DFT results

L12 Fe₃Al by LDA → volume 11.1 Å³ per atom
KAgZn₂F₆ in P4/mmm, #123 by PET-MAD-S 1.6 (machine-learned potential) → volume 12.9 Å³ per atom
Ag2CaSiS4 in Pmn21 by PBEsol → volume 22.3 Å³ per atom
RaCrS₂ in P4/nmm, #129, +3% biaxial strain in the (001) plane by LDA → volume 24.3 Å³ per atom